Simulation summary

| compound | symmetry | system | functional | remark | result |
|---|---|---|---|---|---|
| an extra Ag atom in organosilicate glass (SiCOH) with CH2 as a quarter of its bridges | - | charge -1, mean over cells' lowest sites | DFT (r2SCAN) | this method missed its lab check; the glass is a bond-switching model | minimum interatomic distance to Ag 1.65 Å |
| Nb | Im-3m | Ag on Nb's site at the 1/2⟨111⟩ 71° mixed dislocation, Burgers vector 1/2⟨111⟩, line along ⟨111⟩, glide plane (110), one defect per 8.5 Å of line | DFT (PBEsol) | - | dNN(Ag) in the bulk 2.85 Å; Löwdin partial charge of Ag in bulk material 0.60 e |
| an extra Ag atom in organosilicate glass (SiCOH) with two methyl groups to three Si | - | charge +2, mean over cells' lowest sites | DFT (r2SCAN) | this method missed its lab check; the glass is a bond-switching model | minimum interatomic distance to Ag 2.20 Å |